Simulation summary

Ga2O3 in the amorphous state, Ga atom (bonded to 4 O; 3.46 Å from the defect) at an O vacancy holding two H (charge 0; as two H on metals; the missing O was bonded to 3 Ga; nearest metals Ga at 1.7 Å, Ga at 1.9 Å, Ga at 2.1 Å, Ga at 2.9 Å and Ga at 3.2 Å) / r²SCAN (remark: not checked against measurements; a learned potential made the glass; with the core hole its sign may differ) / initial-state ΔBE(Ga 1s) vs. the Ga mean in the defect-free film 0.17 eV / initial-state chemical shift of the Ga 1s XPS binding energy from the same atom's defect-free value -0.11 eV
intermediate of the gas-phase protolysis Ru(dmpd)2 + HCl → Ru(dmpd)Cl + Hdmpd, singlet, whose only reacting bonds are the old Ru-C and the new H-C; Hdmpd: 2,4-dimethyl-1,3-pentadiene, dmpd: 2,4-dimethylpentadienyl / PBE0-D3(BJ)//ωB97X-D3(BJ) (remark: not checked against measurements) / enthalpy minus the summed enthalpies of the isolated reactants, all at 298 K 31.6 kJ mol⁻¹
α-quartz SiO2 in P3221, Ir on Si's site, net spin 3 μB at charge 0 and 2 μB at charge -1, in a metastable form at charge -1 / HISS (remark: such values missed their lab check) / vertical emission energy for recombination of a conduction band electron with the defect in charge state 0 3.00 eV / Franck-Condon photoionization energy for electron release from charge -1 5.15 eV / vertical emission energy for recombination of a valence band hole with the defect in charge state -1 3.82 eV / vertical photoionization energy for hole emission from charge state 0 5.97 eV
gas-phase reaction Pt(MeCp)(CH3)3 → Pt(MeCp)(CH3)2 + CH3 / ωB97M-V//PBE0-D3(BJ) (remark: not checked against measurements) / molar reaction enthalpy at 298 K 217.2 kJ mol⁻¹
a-WO3 with 4.1 OH/nm² (W native oxide model), reaction O-H* + Ru(EtCp)2 → O-Ru(EtCp)* + EtCpH (Ru(EtCp)2 = bis(ethylcyclopentadienyl)ruthenium) at a full inhibitor layer of butylphosphonic acid (bound by BuPO3H2 + OH* → PC4H10O3* + H2O; 1.4 per nm²), less one molecule per cell,, cell footprint 1.46 nm², gas pressure set to 10 Pa / transition-state theory on optB88-vdW//r2SCAN+rVV10 (remark: not checked against measurements; from a constrained structure, not a true saddle; one patch of a glass that a learned potential made; with estimated vibrations) / Arrhenius activation energy of the reaction from the adsorbed state at 250 °C 1.07 eV / log10(k/s⁻¹) from the adsorbed state at 250 °C 2.9 / log10 of the back-reaction rate constant in s⁻¹ at 250 °C 12.2 / log10 of the reactive sticking probability at 250 °C -2.0
CH3OH(a) → CH2OH(a) + H(a) on the (110) face of CsCl-prototype RuSi terminated by both Ru and Si / rev-vdW-DF2 / TS C···H distance (bond cleavage) 1.74 angstrom / magnitude of the imaginary frequency at the transition state in the rigid-slab approximation 591 1/cm / net Bader charge of the adsorbate at the transition state -0.10 e / change in forward activation energy on including zero-point energy -0.16 eV
monoclinic HfO2 in P21/c, interstitial C, charge +1, spin 1/2, about C1 symmetry, nucleus: Hf with 7 O at 2.04 to 2.32 Å, 3.35 Å from the atom with the most spin / r2SCAN on HSE06 geometries (remark: the isotropic part lacks core polarization) / Hf-177 isotropic HFCC 15.5 MHz / axial hyperfine constant b of hafnium-177 with A∥ = a + 2b 1.11 MHz
zinc-blende GaP in F-43m, No. 216, H_i, defects of charge -1 at 1×10²⁰ cm⁻³, 300 K, single-mode relaxation time approximation, no scattering by free electrons or holes / PBEsol (partly with r2SCAN force constants) + T-matrix and Boltzmann transport (remark: the same calculation in r2SCAN missed its lab check on dopants that give free carriers; the defect's scattering is probably a little low; may not be converged in the phonon mesh) / upper cutoff frequency for 50% of the cumulative phonon thermal conductivity 1.9 THz / MFP below which phonons contribute 50% of the lattice thermal conductivity 290 nm
isolated Na⁰–Cu⁰ atom pair, state: lowest found, energy reference: free atoms / scalar-relativistic MP2 (remark: not checked against measurements) / interaction energy at a separation of 0.15 Å 10728.5 eV / interaction energy at a separation of 0.2 Å 6124.7 eV / interaction energy at a separation of 0.25 Å 3897.8 eV / interaction energy at a separation of 0.3 Å 2580.7 eV / interaction energy at a separation of 0.35 Å 1732.7 eV / interaction energy at a separation of 0.4 Å 1199.4 eV
Ge(001)-(2×1):Cl, reaction SiH4(g) + Cl* → H* + SiH3Cl(g) (exchange with a surface group; the two bonds swap partners) at a surface Sn atom next to Ge, A = 2.56 nm² per surface cell / transition-state theory on HSE06-D3(BJ)//r2SCAN+rVV10 (remark: not checked against measurements) / common logarithm of the barrier-crossing frequency per free site, in s⁻¹, from the gas at 1 Torr and 300 °C -6.8 / common logarithm of the barrier-crossing frequency per free site, in s⁻¹, from the gas at 1 Torr and 400 °C -5.4 / common logarithm of the barrier-crossing frequency per free site, in s⁻¹, from the gas at 1 Torr and 500 °C -4.3 / lg(k/s⁻¹), adsorbed state → TS, at 300 °C 1.1 / lg(k/s⁻¹), adsorbed state → TS, at 400 °C 2.7
rutile TiO2/ZrO2 (100) superlattice, alternating 1 and 3 cation planes, zero stress, space group P2 / r2SCAN+rVV10 (remark: not checked against measurements) / Zr-site ECoN 6 / maximum zirconium offset with respect to its site in the ideal structure 0.09 angstrom / maximum oxygen offset with respect to its site in the ideal structure 0.12 angstrom
gas-phase reaction Hf(CH3)2Cp2 + Si(OH)2(OSiH3)2 → Hf(OSi(OH)(OSiH3)2)(CH3)2Cp + CpH, second reactant: a molecular model of a geminal silanol; surface modeled: silica / PBE0-D3(BJ)//ωB97X-D3(BJ) (remark: not checked against measurements; part of the path wasn't followed, so the barrier may be higher) / ΔH‡ (298 K, singlet path, vs. separated reactants) 46.4 kJ mol⁻¹
fragmentation pathway [AsF2]⁺ → AsF + [F]⁺ (gas phase) / ωB97M-V//ωB97X-D3(BJ) (remark: not checked against measurements) / dissociation energy at 0 K 12.99 eV
amorphous In-Ga-Zn oxide (In:Ga:Zn = 2:3:1) / r²SCAN (remark: a learned potential made the glass) / share of linked metal-oxygen polyhedra that share a corner 82 % / share of linked metal-oxygen polyhedra that share an edge 18 % / share of linked metal-oxygen polyhedra that share a face 0 %
Zn2SnO4 in P4122, Bi on Sn's site / DD-RSH-CAM (remark: a further charge may be stable; this method missed its lab check) / upper limit of the stable charge-state range 1 e / lower end of the stable charge-state range -1 e
amorphous InGaZnO4 (cooled at 3 K/ps), Ga atom (bonded to 4 O at 1.82 to 1.91 Å), defect-free, quenched sample 7 / HSE06 on r2SCAN geometries (remark: such values missed their lab check; a learned potential made the glass) / C_Q(⁷¹Ga) 14.5 MHz
Hf0.5Zr0.5O2, tetragonal, S.G. P42/nmc, lattice-matched to the polar phase's (111) plane under -2% biaxial strain, own minimum-energy orientation, cation disorder from a single Hf16Zr16O64 SQS / GGA-PBEsol (remark: the same calculation in r2SCAN+rVV10 missed its lab check; the tetragonal cell is distorted, and is tetragonal only on average) / tr(ε^S)/3 (static, relative) 23.8 / static εzz at fixed strain, z along the film normal and the fourfold axis at about 55° to z 19.4 / lowest principal static dielectric constant at constant strain 17.1 / median principal value of the static relative permittivity tensor, constant strain 22.5 / maximum principal value of the clamped static dielectric tensor (constant strain) 31.7
an isolated pair of neutral B and Ca atoms, lowest electronic state found, relative to the separate atoms / scalar-relativistic ωB97M-V (remark: not checked against measurements) / interaction energy at a separation of 1.4 Å 5.958 eV / interaction energy at a separation of 1.5 Å 4.337 eV / interaction energy at a separation of 1.6 Å 3.114 eV / interaction energy at a separation of 1.8 Å 1.173 eV / interaction energy at a separation of 2 Å 0.018 eV / interaction energy at a separation of 2.2 Å -0.437 eV
one cobalt atom on an unsupported, defect-free monolayer of 1H-MoSe2 / r2SCAN+rVV10 (remark: not checked against measurements) / Eb for penetration through the sheet, from the landing site 0.81 eV
atomic O adsorbed on Ir(111) precovered with 1.2 (MeCp) per nm², in-plane cell area 1.61 nm² / rev-vdW-DF2 (remark: this method missed its lab check on clean surfaces) / E_f (vs. H2O(g), H2(g)) 0.43 eV
amorphous Ga-Zn oxide (Ga:Zn = 1:2), H atom (neighbours Zn at 1.66 Å (which has 3 O), Zn at 1.68 Å (4 O); nearest O at 2.66 and 2.73 Å) at an O vacancy holding two H (charge 0; as two H on metals; the missing O was bonded to 2 Ga and 1 Zn; nearest metals Ga at 1.8 Å, Zn at 2.0 Å, Zn at 2.5 Å, Zn at 2.6 Å and Zn at 3.5 Å) / r²SCAN (remark: such values missed their lab check, which had only other elements; a learned potential made the glass; includes a lasting rearrangement of the glass) / ²H C_Q 0.055 MHz / η (EFG) 0.65
tetragonal rutile SnO2, Si_Sn, neutral charge state / HSE / distance between Si and its 4 nearest O neighbours 1.85 angstrom / harmonic silicon–oxygen stretch constant for the 4 closest oxygen atoms 1.5 eV/Å² / d(Si–O) for the 5th–6th nearest O atoms 1.88 angstrom / k_stretch(Si–O) for the 5th–6th nearest O -0.5 eV/Å²
gas-phase dissociation OiPr → Me2CO + H, parent molecule: isopropoxyl radical / PBE0-D3(BJ)//ωB97X-D3(BJ) (remark: not checked against measurements) / bond dissociation energy at 0 K 0.53 eV
N_S–V_S complex with both defects in the same S plane of free-standing monolayer 2H-WS2 / rev-vdW-DF2 (remark: not checked against measurements) / formation energy in the neutral charge state with gas-phase N2 and α-S as references 4.51 eV
sinoite (Si2N2O), Sb_Si, q = 0, S = 1/2, approximately C1 symmetry / HSE / net spin magnetization summed over all N sites 0.35 electrons / net spin magnetization summed over all O sites 0.25 electrons / net spin magnetization summed over all Sb sites 0.38 electrons / net spin magnetization summed over all Si sites 0.03 electrons
gas-phase DEA reaction Ni(O)H + e⁻ → NiO + H⁻ / ωB97M-V//ωB97X-D3(BJ) (remark: not checked against measurements; a ground state's spin is unsure) / minimum energy thermochemically required for the reaction at 0 K 1.41 eV
gas-phase dissociative electron attachment e⁻ + IrCp(CO)(PF3) → Ir(CO)(PF3)⁻ + Cp / B2GP-PLYP-D3(BJ)//ωB97X-D3(BJ) (remark: not checked against measurements) / minimum energy thermochemically required for the reaction at 0 K 2.09 eV
GaN (10-10) surface, otherwise clean, reaction NH2* → NH* + H* (decomposition of an adsorbed fragment; the group's H moves to a surface N atom that is three or more bonds from its site, and its N atom bonds to a surface Ga atom that is two bonds from its site) at two bonded surface atoms (Ga-NH2 and N-H), A = 1.32 nm² per surface cell / r2SCAN+rVV10 / zero-point correction to the activation barrier (from an intermediate) -0.14 eV / ZPE correction to the reaction energy 0.01 eV
4H-SiC in P63mc, interstitial W, 4H polytype, charge 0, atom: C with 4 Si at 1.87 to 2.02 Å and 1 W at 2.33 Å, 2.3 Å from the defect / r²SCAN / C Bader charge q (ground state) -2.54 e / Bader charge difference Δq of C (defective minus pristine crystal) 0.19 e
C40 NbSi2(0001) with a flat, clean surface, 1×1 surface unit cell / PBEsol + Boltzmann transport (remark: the same calculation in r2SCAN missed its lab check on pure metals) / 1 − p, with p the Fuchs specularity parameter (0 for specular reflection) 0.144 / ⟨Δρ·d⟩ per surface, average over current directions, thick film 4.36 μΩ cm nm / thick-film resistivity increase times thickness per surface for current along the lower-resistivity of two perpendicular in-plane axes 3.59 μΩ cm nm / additional resistivity × thickness (Δρ·t) due to one surface of a thick film, with current flowing along the higher-resistance of two perpendicular surface axes 5.13 μΩ cm nm / surface diffuseness 1 − p of the unrelaxed structure (0 = fully specular) 0.157 / surface-scattering contribution to the resistivity–thickness product per surface, thick-film limit, for fully diffuse scattering (p = 0) 30.28 μΩ cm nm
As2Se3 in C2/m, No. 12, B_As, 4i lattice site, nearest-neighbour shell of 6 Se atoms, mean separation 2.69 Å / DD-RSH-CAM (remark: a further charge may be stable; a charge may not be stable; this method missed its lab check) / upper limit of the stable charge-state range 0.00 e / lower end of the stable charge-state range -2 e
cubic AlAs, B_As, q = -2, n_def = 1 × 10²⁰ cm⁻³, no scattering by free carriers / HSE06 (partly with r2SCAN force constants) + T-matrix and Boltzmann transport (remark: the same calculation in r2SCAN missed its lab check on dopants that give free carriers; the defect's scattering is probably a little low) / κL (300 K, boundary MFP 20 nm) 7.29 W/(m K) / κL (300 K, boundary MFP 100 nm) 16.5 W/(m K) / κL (300 K, boundary MFP 1000 nm) 33.9 W/(m K)